r2SCAN+D3(BJ)-ATM predicts that Lu4Se3O4 (Amm2) has a CBM effective mass of 0.13 mₑ.

mBJ gives orthorhombic ordered AlP₀.₇₅As₀.₂₅ (No. 38) a CBM effective mass of 0.35 mₑ.

r2SCAN meta-GGA gives trigonal RbAgSiF₆ (No. 149) a CBM effective mass of 0.69 mₑ.

DFT (PBEsol) predicts that trigonal Rb₂LiIrBr₆ (rubidium lithium iridium bromide) (No. 164) has a CBM effective mass of 0.92 mₑ.

MS0 gives orthorhombic ScVO₄ (scandium vanadium oxide) (No. 63) a CBM effective mass of 1.24 mₑ.

r2SCAN+SOC gives Ag2InGaSe4 (I-42m) (remark: doubtful: the gap is so narrow that the bands may be inverted) a CBM effective mass of 0.05 mₑ.

DFT-LDA gives tetragonal Mg₂GeSiP₄ (No. 82) a CBM effective mass of 0.36 mₑ.

rVV10 gives monoclinic Pb₂CdO₂I₂ (No. 12) a CBM effective mass of 0.44 mₑ.

optB88-vdW gives trigonal HfSn₂S₄Se₂ (No. 164) a CBM effective mass of 0.43 mₑ.

DFT (PBEsol) predicts that Rb2AuCuSe2 (C2/m) has a CBM effective mass of 0.32 mₑ.

HSE06 hybrid DFT gives orthorhombic InGaAlAs₃ (indium gallium aluminum arsenide) (No. 20) a CBM effective mass of 0.07 mₑ.

HSE06 hybrid DFT predicts that trigonal CsScCdBr₆ (cesium scandium cadmium bromide) (No. 149) (remark: doubtful) has a CBM effective mass of 0.98 mₑ.

DFT-LDA gives monoclinic Zr₂TiS₃H₃Br₃ (No. 8) a CBM effective mass of 1.09 mₑ.

TASK predicts that tetragonal LaBiO₂I₂ (No. 99) has a CBM effective mass of 0.30 mₑ.

r2SCAN meta-GGA predicts that Au2Al2Se3Te (C2) has a CBM effective mass of 0.18 mₑ.

mTASK predicts that monoclinic ScSb₃Se₂Te₄ (No. 6) (remark: doubtful) has a CBM effective mass of 0.28 mₑ.